Computed values

L21 Co2MnSi, magnesium substitutional on silicon, sublattice concentration 1/8
functional: DFT (PBEsol)
remark: doubtful: the average over energy may be far from the value at the Fermi level itself, and can even change the other way
near-EF spin polarization: 69.77 %